First-principles data

## SiSn (Pm, no. 6)
PBEsol results
remark: doubtful
density of states within about 0.2 eV of the Fermi level: 0.071 states/eV per atom

## TiC (P3m1, no. 156)
PBEsol results
density of states within about 0.2 eV of the Fermi level: 0.572 states/eV per atom

## Sc3In2Ga3 (P-6m2, no. 187), +1% uniaxial strain along [0001]
LDA results
density of states within about 0.2 eV of the Fermi level: 0.855 states/eV per atom
energy relative to the unstrained cell: 0.775 meV/atom
uniaxial stress, positive in tension: 1.133 GPa

## InCu3O2 (R-3m, no. 166), at 10 GPa
LDA (VWN) results
density of states within about 0.2 eV of the Fermi level: 0.133 states/eV per atom

## MnP-type NiSi (Pnma), +0.8% biaxial strain in the (001) plane
PBE results
density of states within about 0.2 eV of the Fermi level: 0.278 states/eV per atom
energy relative to the unstrained cell: 1.237 meV/atom
mean in-plane stress, positive in tension: 2.133 GPa

## L21 MnPd2Ge, -1.5% biaxial strain in the (001) plane
PBEsol results
density of states within about 0.2 eV of the Fermi level: 0.506 states/eV per atom
mean Fermi velocity: 5.453 10⁵ m/s
spin polarisation near the Fermi level: -11.58 %
largest spin moment on one atom: 3.758 μB
energy relative to the unstrained cell: -0.329 meV/atom
mean in-plane stress, positive in tension: 0.094 GPa

## InGa3N3Sb (P3m1, no. 156), -1.6% biaxial strain in the (0001) plane
LDA results
density of states within about 0.2 eV of the Fermi level: 0.119 states/eV per atom
energy relative to the unstrained cell: 8.255 meV/atom
mean in-plane stress, positive in tension: -5.649 GPa

## Ba2ZrRuO6 (Fm-3m, no. 225), -3% biaxial strain in the (001) plane
PBE results
density of states within about 0.2 eV of the Fermi level: 0.262 states/eV per atom
spin polarisation near the Fermi level: -91.48 %
largest spin moment on one atom: 1.381 μB
mean in-plane stress, positive in tension: -12.08 GPa

## Sn2CGe (R3m, no. 160)
LAK results
density of states within about 0.2 eV of the Fermi level: 0.142 states/eV per atom

## In2TeS (R-3m, no. 166), at 1.5 GPa
rSCAN results
density of states within about 0.2 eV of the Fermi level: 0.488 states/eV per atom
mean Fermi velocity: 7.106 10⁵ m/s

## WTiS3Se (P3m1, no. 156), at 1.5 GPa
PBEsol results
density of states within about 0.2 eV of the Fermi level: 0.276 states/eV per atom

## Rb4WS4 (P-43m, no. 215)
LDA results
density of states within about 0.2 eV of the Fermi level: 1.091 states/eV per atom

## SnTe2 (P-3m1)
r²SCAN results
density of states within about 0.2 eV of the Fermi level: 0.495 states/eV per atom
mean Fermi velocity: 9.411 10⁵ m/s

## TaMoN (P4/nmm)
PBE results
density of states within about 0.2 eV of the Fermi level: 0.264 states/eV per atom

## FeCoNi2 (R-3m, no. 166), -1.5% biaxial strain in the (0001) plane, other dimensions held
r²SCAN results
density of states within about 0.2 eV of the Fermi level: 0.846 states/eV per atom
mean Fermi velocity: 3.709 10⁵ m/s
spin polarisation near the Fermi level: -69.61 %
largest spin moment on one atom: 2.732 μB

## Hf2Ag (I4/mmm, no. 139)
AM05 results
density of states within about 0.2 eV of the Fermi level: 0.410 states/eV per atom
mean Fermi velocity: 4.692 10⁵ m/s

## GeBiSbTe4 (R3m), +1.6% biaxial strain in the (0001) plane, other dimensions held
LDA results
density of states within about 0.2 eV of the Fermi level: 0.168 states/eV per atom

## NiAgCu2 (R3m, no. 160), +1% uniaxial strain along [0001]
PBE results
density of states within about 0.2 eV of the Fermi level: 0.576 states/eV per atom
mean Fermi velocity: 5.149 10⁵ m/s
energy relative to the unstrained cell: 0.669 meV/atom
uniaxial stress, positive in tension: 1.682 GPa

## rock-salt VN (Fm-3m, no. 225)
r²SCAN results
density of states within about 0.2 eV of the Fermi level: 0.810 states/eV per atom
mean Fermi velocity: 4.434 10⁵ m/s

## CoAuSn4 (C2/m)
rev-vdW-DF2 results
density of states within about 0.2 eV of the Fermi level: 0.603 states/eV per atom
spin polarisation near the Fermi level: -4.01 %
largest spin moment on one atom: 0.557 μB

## MnFeCo2 (P4/mmm, no. 123)
LDA results
density of states within about 0.2 eV of the Fermi level: 0.645 states/eV per atom
mean Fermi velocity: 2.729 10⁵ m/s
spin polarisation near the Fermi level: 54.72 %
largest spin moment on one atom: 2.856 μB

## MoAsF (P-6m2, no. 187)
LDA results
density of states within about 0.2 eV of the Fermi level: 0.808 states/eV per atom
spin polarisation near the Fermi level: 29.72 %
largest spin moment on one atom: 0.430 μB

## Pb2TiMoO6 (Fm-3m, no. 225)
LDA results
density of states within about 0.2 eV of the Fermi level: 0.405 states/eV per atom

## CdNiCl4 (I-4), on the lattice of CdZnCl4
PBE results
density of states within about 0.2 eV of the Fermi level: 1.171 states/eV per atom
spin polarisation near the Fermi level: -100 %
largest spin moment on one atom: 1.465 μB